DFT results

We ran r2SCAN with a full core hole on an O atom (neighbours Ga at 1.82 Å (which has 4 O), Zn at 1.99 Å (4 O), In at 2.09 Å (5 O)) in low-density non-crystalline InGaZnO₄ (mass density 5.53 g/cm³) (pristine, quenched model 3, 1 eV broadening, energies calibrated against the measured ZnO peak) (remark: such values missed their lab check; a learned potential made the glass) and found that its onset of the O K-edge absorption (where the cross-section reaches 0.25 Mb) is 532.29 eV, its centroid of the O K-edge absorption (over 528 to 548 eV) is 538.49 eV, its peak energy of the O K-edge absorption (1st of 2 peaks) is 534.9 eV and its peak energy of the O K-edge absorption (2nd of 2 peaks) is 544.3 eV.

We ran r2SCAN with a full core hole on an O atom (neighbours Ga at 1.92 Å (which has 5 O), Ga at 2.05 Å (5 O), In at 2.40 Å (7 O), In at 2.44 Å (6 O)) in a-In–Ga–Zn–O with cation ratio In:Ga:Zn = 2:1:2 (pristine, quenched model 1, 1 eV broadening, energies calibrated against the measured ZnO peak) (remark: such values missed their lab check; a learned potential made the glass) and found that its onset of the O K-edge absorption (where the cross-section reaches 0.25 Mb) is 531.96 eV, its centroid of the O K-edge absorption (over 528 to 548 eV) is 538.36 eV, its peak energy of the O K-edge absorption (1st of 2 peaks) is 533.7 eV and its peak energy of the O K-edge absorption (2nd of 2 peaks) is 538.3 eV.

We ran r2SCAN with a full core hole on an O atom (neighbours Ga at 1.83 Å (which has 4 O), Ga at 1.85 Å (4 O), Zn at 1.99 Å (4 O); 3.11 Å from the defect) at an O vacancy (charge +2; the missing O was bonded to 3 Ga; nearest metals Ga at 2.5 Å, Ga at 2.6 Å, Ga at 2.8 Å, Zn at 3.5 Å and Ga at 3.6 Å) in amorphous In-Ga-Zn oxide (In:Ga:Zn = 1:2:1) (1 eV broadening, energy scale calibrated to ZnO's measured peak) (remark: such values missed their lab check; a learned potential made the glass; includes a lasting rearrangement of the glass) and found that its onset of the O K-edge absorption (where the cross-section reaches 0.25 Mb) is 532.41 eV, its centroid of the O K-edge absorption (over 528 to 548 eV) is 538.61 eV, its peak energy of the O K-edge absorption (1st of 4 peaks) is 533.7 eV, its peak energy of the O K-edge absorption (2nd of 4 peaks) is 537.3 eV, its peak energy of the O K-edge absorption (3rd of 4 peaks) is 540.8 eV and its peak energy of the O K-edge absorption (4th of 4 peaks) is 543.6 eV.

When a hydroxyl's O at interstitial H (charge +1) in a-In–Ga–Zn–O with cation ratio In:Ga:Zn = 10:1:1 is calculated with r2SCAN with half a core hole (remark: such values missed their lab check; a learned potential made the glass; some sites aren't minima in HSE06; some sites include a lasting rearrangement of the glass), the onset of the O K-edge absorption (where the cross-section reaches 0.25 Mb, with 1 eV broadening, calibrated to ZnO's measured peak, mean over 15 sites) is 533.32 eV, the onset of the O K-edge absorption (where the cross-section reaches 0.25 Mb, with 1 eV broadening, calibrated to ZnO's measured peak, lowest of 15 sites) is 532.76 eV, the onset of the O K-edge absorption (where the cross-section reaches 0.25 Mb, with 1 eV broadening, calibrated to ZnO's measured peak, highest of 15 sites) is 533.75 eV, the scatter (1σ) of the onset of the O K-edge absorption (over 15 sites) is 0.35 eV, the onset of the O K-edge absorption (where the cross-section reaches 0.25 Mb, with 1 eV broadening, calibrated to ZnO's measured peak, mean over the 4 sites where it's bonded to 2 In) is 533.22 eV and the onset of the O K-edge absorption (where the cross-section reaches 0.25 Mb, with 1 eV broadening, calibrated to ZnO's measured peak, mean over the 4 sites where it's bonded to 2 In and 1 Zn) is 533.50 eV.

We ran r2SCAN with half a core hole on an O atom (neighbours In at 2.06 Å (which has 5 O), In at 2.07 Å (6 O), In at 2.12 Å (6 O)) in amorphous-phase In₂O₃ (pristine, quenched model 4, 1 eV broadening, energies calibrated against the measured ZnO peak) (remark: such values missed their lab check; a learned potential made the glass) and found that its onset of the O K-edge absorption (where the cross-section reaches 0.25 Mb) is 531.22 eV, its centroid of the O K-edge absorption (over 528 to 548 eV) is 538.31 eV, its peak energy of the O K-edge absorption (1st of 2 peaks) is 533.5 eV and its peak energy of the O K-edge absorption (2nd of 2 peaks) is 538.1 eV.

When an O atom (neighbours Ga at 1.95 Å (which has 4 O), In at 2.15 Å (5 O), In at 2.18 Å (5 O), In at 2.25 Å (6 O)) in a-In–Ga–Zn–O with cation ratio In:Ga:Zn = 3:1:1 (pristine, quenched model 4, 1 eV broadening, energies calibrated against the measured ZnO peak) is calculated with r2SCAN with a full core hole (remark: such values missed their lab check; a learned potential made the glass), the onset of the O K-edge absorption (where the cross-section reaches 0.25 Mb) is 532.18 eV, the centroid of the O K-edge absorption (over 528 to 548 eV) is 538.56 eV, the peak energy of the O K-edge absorption (1st of 3 peaks) is 533.6 eV, the peak energy of the O K-edge absorption (2nd of 3 peaks) is 536.7 eV and the peak energy of the O K-edge absorption (3rd of 3 peaks) is 538.3 eV.

When an O atom (neighbours Ga at 1.85 Å (which has 4 O), Zn at 1.89 Å (4 O), Zn at 1.94 Å (4 O)) in a-In–Ga–Zn–O with cation ratio In:Ga:Zn = 1:3:6 (pristine, quenched model 3, 1 eV broadening, energies calibrated against the measured ZnO peak) is calculated with r2SCAN with half a core hole (remark: such values missed their lab check; a learned potential made the glass), the onset of the O K-edge absorption (where the cross-section reaches 0.25 Mb) is 532.06 eV, the centroid of the O K-edge absorption (over 528 to 548 eV) is 539.17 eV, the peak energy of the O K-edge absorption (1st of 3 peaks) is 535.9 eV, the peak energy of the O K-edge absorption (2nd of 3 peaks) is 538.1 eV and the peak energy of the O K-edge absorption (3rd of 3 peaks) is 547.0 eV.

We ran r2SCAN with a full core hole on an O atom (neighbours Zn at 1.98 Å (which has 4 O), Zn at 2.09 Å (4 O), In at 2.13 Å (5 O), In at 2.14 Å (5 O)) in amorphous In-Zn oxide (In:Zn = 1:3) (defect-free, quenched sample 3, rearranged to a lower form, 1 eV broadening, energy scale calibrated to ZnO's measured peak) (remark: such values missed their lab check; a learned potential made the glass) and found that its onset of the O K-edge absorption (where the cross-section reaches 0.25 Mb) is 531.68 eV, its centroid of the O K-edge absorption (over 528 to 548 eV) is 538.52 eV, its peak energy of the O K-edge absorption (1st of 3 peaks) is 533.2 eV, its peak energy of the O K-edge absorption (2nd of 3 peaks) is 535.1 eV and its peak energy of the O K-edge absorption (3rd of 3 peaks) is 537.5 eV.